We ran PBEsol on InGaAlP3 [Cm] (+0.5% uniaxial strain along [010]) and found that its unit-cell parameter a is 13.10 Å, its lattice parameter b is 3.969 Å, its lattice constant c is 5.583 Å, its mass per unit volume is 3.850 g cm⁻³, its average nearest-neighbour interatomic distance is 2.386 Å and its min. In–1NN distance is 2.520 Å.

When Al₂PSb [R3m, #160] (+1% biaxial strain in the (0001) plane) is calculated with PBE, the unit-cell parameter a is 4.181 Å, the lattice constant c is 20.29 Å, the mass per unit volume is 3.352 g cm⁻³, the average nearest-neighbour interatomic distance is 2.477 Å, the min. Al–1NN distance is 2.390 Å and the longest Al–X distance (X = first-shell neighbor) is 2.679 Å.

When BePdF6 [R-3] (-2.4% biaxial strain in the (0001) plane) is calculated with PBE, the unit-cell parameter a is 4.699 Å, the lattice constant c is 12.93 Å, the mass per unit volume is 4.625 g cm⁻³, the average nearest-neighbour interatomic distance is 1.786 Å, the min. Be–1NN distance is 1.763 Å and the longest Be–X distance (X = first-shell neighbor) is 1.763 Å.

We ran r2SCAN on Hf₃Ti₅N₈ [P2/m, #10] (+2% biaxial strain in the (001) plane) and found that its unit-cell parameter a is 5.458 Å, its lattice parameter b is 3.150 Å, its lattice constant c is 10.03 Å, its mass per unit volume is 8.677 g cm⁻³, its average nearest-neighbour interatomic distance is 2.168 Å and its min. Ti–1NN distance is 2.126 Å.

When LaPb₂TaO₆ [R-3, #148] is calculated with PBE, the unit-cell parameter a is 6.225 Å, the lattice constant c is 14.23 Å, the mass per unit volume is 8.657 g cm⁻³, the average nearest-neighbour interatomic distance is 2.173 Å, the min. Ta–1NN distance is 2.019 Å and the longest Ta–X distance (X = first-shell neighbor) is 2.019 Å.

When CdSnP₂ [R3m, #160] is calculated with PBEsol, the unit-cell parameter a is 4.160 Å, the lattice constant c is 20.17 Å, the mass per unit volume is 4.829 g cm⁻³ and the average nearest-neighbour interatomic distance is 2.499 Å. Experiment gives CdSnP2 (chalcopyrite, I-42d) a density of 4.85 g/cm³ (298 K, X-ray).

We ran PBE on Cr₁₁MnAsP₆ [Pm, #6] and found that its unit-cell parameter a is 8.768 Å, its lattice parameter b is 3.445 Å, its lattice constant c is 8.780 Å and its β (conventional cell) is 119.9 °.

We ran PBEsol on Ba₂GaTaO₆ [P4/mmm, #123] and found that its unit-cell parameter a is 4.008 Å, its lattice constant c is 8.151 Å, its mass per unit volume is 7.878 g cm⁻³, its average nearest-neighbour interatomic distance is 2.134 Å and its min. Ga–1NN distance is 2.004 Å.